Calculations on Sr3Zn3Cd2InGa6 (C2) with PET-MAD-S 1.6 (machine-learned potential) yield a formation energy of -0.42 eV/atom.